DFT-PBE run on Ge3Si3N8 (#5), In-on-Si substitution (site 1 of 2), 1 in 6 (remark: doubtful: it includes the strain energy of another functional's geometry) finished: substitution energy = 4.01 eV
DFT-PBEsol run on B20 cobalt monosilicide, Pd-on-Co substitution, 1 in 16 finished: substitution energy = 0.82 eV
PET-OMat-S (machine-learned potential) run on SnGe2Si3N8 (C2), Ga substituting for Si (site 2 of 2), 1 in 6 finished: substitution energy = 2.76 eV
PET-OMat-S (machine-learned potential) run on RbCl (R-3m), S substituting for Cl, under +1% of biaxial strain in the (111) plane, 1 in 16 finished: substitution energy = 3.25 eV
DFT-r2SCAN run on tin germanide SnGe (#156), P-on-Ge substitution (site 2 of 3), 1 in 12 (remark: doubtful: it includes the strain energy of another functional's geometry) finished: substitution energy = 0.48 eV
MACE-MPA-0+D3(BJ) (machine-learned potential) run on W2S3Se (#164), Br-on-Se substitution, 1 in 6 finished: substitution energy = 0.58 eV
AM05 run on SnSi2Ge3 (#156), P-on-Ge substitution (next to 1 Ge and 3 Sn), 1 in 12 (remark: doubtful: it includes the strain energy of another functional's geometry) finished: substitution energy = 0.08 eV
DFT-PBEsol run on Ag-Cu-Sn compound AgCu2Sn (#31), In-on-Sn substitution, 1 in 8 finished: substitution energy = -0.03 eV
r2SCAN+D3(BJ) run on niobium tungsten molybdenum selenide NbWMo2Se8 (#187), Bi-on-Se substitution (site 4 of 4), 1 in 24 finished: substitution energy = 2.62 eV
PBEsol+D3 run on InGaSe2 (P3m1), Pb substituting for Ga (site 2 of 2), 1 in 8 (remark: doubtful: it includes the strain energy of another functional's geometry) finished: substitution energy = 1.34 eV
DFT-PBEsol run on scandium indium nitride ScInN2 (#166), O-on-N substitution, under +1.2% of biaxial strain in the (0001) plane ({111} on the underlying cubic axes), 1 in 14 finished: substitution energy = -1.79 eV
DFT-r2SCAN run on Nb5C2N3 (#8), Hf-on-Nb substitution (site 3 of 5), 1 in 15 finished: substitution energy = 0.17 eV